a short-circuited metal-insulator-metal stack (metal: Al(111), insulator: wurtzite Al0.67Sc0.33N(0001)) (8 cation planes thick, ordered alloy with zigzag chains of the rarer cation, fcc Al strained to fit the film, abrupt single-domain model, with 1/3 H added for each outermost cation at its top interface, polarized away from the top interface) was studied in LDA on r2SCAN+rVV10 geometries (remark: not checked against measurements; an electrode reconstructed; an electrode reconstructed in the reference capacitor; includes any change in the interface's reconstruction), where its energy change from the stoichiometric interface (relative to H2 at 0 K, uncorrected) equals -0.11 eV per H added.